Calculated properties

r²SCAN+rVV10 gives w-ZnO with 12.5% Ga and 6.25% compensating vacancies on the cation sublattice (zero stress, one Zn39Ga6O48 special quasirandom structure (SQS)) a density ρ of 5.556 g/cm3, an effective polar phonon frequency for E ⊥ c of 396 1/cm and a c-axis effective polar phonon wavenumber of 360 1/cm.
rev-vdW-DF2 predicts that solid Ho(C5H4SiMe3)3 (C5H4SiMe3 has SMILES C[Si](C)(C)c1cc[cH-]c1) (molecular crystal of Pbca symmetry, primitive cell containing 8 formula units) has a density ρ of 1.495 g/cm3, a lattice constant along the shortest cell axis of 8.129 Å, an intermediate lattice parameter of 22.008 Å and a max(a, b, c) of 28.640 Å.